Calculated properties

Q: What does rev-vdW-DF2 give for BuPO3H2 adsorbed on bare Cu(111) (coverage 0.67 per nm², intact) (remark: the same calculation in r2SCAN+rVV10 missed its lab check)?
A: The adsorption energy (negative if bound) is -1.05 eV.

Q: What does r2SCAN+rVV10 give for CO adsorbed at the bare (110) facet of GaAs (coverage 0.74 per nm², intact) (remark: this method missed its lab check)?
A: The adsorption energy (negative if bound) is -0.49 eV.

Task: estimate the ωB97M-V//r2SCAN+rVV10 result for PH3 adsorbed on hydroxylated monoclinic HfO2(001), with 7.6 bridging OH per nm² (coverage 0.95 per nm², intact) (remark: not checked against measurements).
Answer: adsorption energy (negative if bound) -0.55 eV

Task: estimate the RPBE result for atomic Br adsorbed on Ir(111), with a quarter layer of O in fcc hollows (2×2) (coverage 0.98 per nm²) (remark: not checked against measurements).
Answer: adsorption energy (negative if bound) -2.08 eV and adsorption energy (against half a free Br2 molecule) -0.96 eV